Simulation summary

Sr3CrN3 (space group P6_3/m), uniaxial strain ∥ [0001]: +3%, transverse dimensions constant by LDA => DOS near EF (about ±0.4 eV) 0.304 states/eV per atom
MoPt2-type VNi2, ε_[100] = -2%, uniaxial by r²SCAN => DOS near EF (about ±0.2 eV) 0.778 states/eV per atom, ⟨vF⟩ 3.856 10⁵ m/s, total energy per atom referenced to zero strain 3.194 meV per atom, applied uniaxial stress (σ > 0 for tension) -4.942 GPa
LaAgSeTe (space group P2_1/c) by PBE => mean first-shell distance at the Se site 2.653 Å
NaSbTe2 (space group R-3m), ε_[0001] = +2.4%, uniaxial by LDA => total energy per atom referenced to zero strain 1.614 meV per atom, applied uniaxial stress (σ > 0 for tension) 0.778 GPa